Calculated properties

Task: estimate the r2SCAN meta-GGA result for PdPb3 [#64] (NSP calculation).
Answer: formation energy -0.18 eV per atom

Task: estimate the HSE06 hybrid DFT result for LiAcTeF2 [#166].
Answer: formation energy -3.03 eV per atom

Q: What does r²SCAN+U give for HgHfF6 [#148]?
A: The formation energy is -3.12 eV per atom.

Q: What does r2SCAN meta-GGA give for EuIr3P [#139]?
A: The formation energy is -0.70 eV per atom.

Q: What does DFT (PBE) give for Ho2AlSi2 [Immm]?
A: The formation energy is -0.72 eV per atom.

Task: estimate the HSE06 hybrid DFT result for LiTlBaMgF6 [#216].
Answer: formation energy -3.27 eV per atom

Task: estimate the r2SCAN meta-GGA result for Th2Ni7 [R-3m].
Answer: formation energy -0.38 eV per atom

Task: estimate the DFT (PBE) result for Li4CuB4 [#164].
Answer: formation energy -0.10 eV per atom

Task: estimate the r2SCAN meta-GGA result for Fe2GaGe [#139].
Answer: formation energy 0.13 eV per atom

Task: estimate the DFT (PBE) result for Pd2MnIn [#139].
Answer: formation energy -0.37 eV per atom

Q: What does r2SCAN meta-GGA give for CaPt(CN)2 [#38]?
A: The formation energy is -0.45 eV per atom.

Task: estimate the r2SCAN meta-GGA result for KNaO [Fddd].
Answer: formation energy -1.21 eV per atom